NaCuC2 (P4/mmm) / r2SCAN+D3(BJ) / directionally averaged hole effective mass (harmonic mean) 1.545 m₀
Ba2IrNiO6 (Fm-3m, no. 225) / DFT (LDA) / density of states N(E) averaged over approximately E_F ± 0.2 eV 0.574 states/eV per atom / spin polarisation in the vicinity of the Fermi level 23.35 % / max. atomic spin moment m_s 1.613 μB
Ru2CoAgAl6 (Amm2, no. 38), at 10 GPa / DFT-r2SCAN / lattice constant a 4.315 Å / b 4.318 Å / c lattice constant 13.97 Å / mass per unit volume 6.771 g/cc / nearest-neighbor distance averaged over all atoms 2.504 Å / shortest bond length from Ag to its first coordination sphere 2.534 Å
Cu4Zn2SiGeSe6Te2 (Pm, no. 6), +3.6% shear strain between [010] and [100] / PET-MAD-S 1.6 (machine-learned potential) / energy relative to the unstrained structure 2.896 meV atom⁻¹ / shearing stress (τ) 1.137 GPa
Cd2Mn2SSe3 (P1, no. 1), +2.4% uniaxial strain along [001] / TPSS / average electron effective mass 0.19 m₀
BaCoF6 (R-3m) / PBEsol+SOC / density of states N(E) averaged over approximately E_F ± 0.2 eV 0.827 states/eV per atom / max. atomic spin moment m_s 0.764 μB / maximum absolute site-resolved orbital moment m_orb 0.233 μB
Cs3PSeS2 (Cc, no. 9) / DFT-PBEsol / average electron effective mass 0.62 m₀
MnTcF6 (Fm-3m), spins ferromagnetic / DFT-PBEsol / bulk modulus K 82 GPa
hafnium(IV) oxide (Pbcn, no. 60), +1.5% uniaxial strain along [001] / DFT-HSE06 / distance from Hf to its farthest first-shell neighbor 2.143 Å / mean transverse normal strain -0.408 %
Hg3Zn2S5 (I-4m2, no. 119) / DFT-HSE06 / lattice constant a 4.022 Å / c lattice constant 28.97 Å / mass per unit volume 6.327 g/cc / nearest-neighbor distance averaged over all atoms 2.446 Å / shortest bond length from S to its first coordination sphere 2.375 Å / distance from S to its farthest first-shell neighbor 2.553 Å
Ca6SbP5 (P31m, no. 157) / DFT-HSE06 / lattice constant a 7.802 Å / c lattice constant 5.827 Å / mass per unit volume 2.795 g/cc / nearest-neighbor distance averaged over all atoms 2.666 Å
cadmium selenochromite spinel / BLYP / max. atomic spin moment m_s 3.125 μB
Ga2SnI6 (R3, no. 146) / DFT-r2SCAN (remark: doubtful: it includes the strain energy of another functional's geometry) / ΔH_f -0.72 eV/atom
K2BaTa2O7 (I4/mmm, no. 139) / DFT-PBEsol / directionally averaged hole effective mass (harmonic mean) 1.645 m₀ / Voigt–Reuss–Hill shear modulus 60.02 GPa / aggregate Young's modulus Y (VRH) 151.7 GPa / elastic modulus C11 296.6 GPa / elastic modulus C12 56.60 GPa
Ca2AuO2Cl (R-3m), -2% biaxial strain in the (0001) plane / DFT-HSE06 / average electron effective mass 0.51 m₀
NiPt2Cu4 (R3m) / DFT-PBEsol / mass per unit volume 13.28 g/cc / nearest-neighbor distance averaged over all atoms 2.522 Å / lattice constant a 2.639 Å / c lattice constant 43.72 Å / average of the 12 shortest interatomic distances from the Pt site 2.692 Å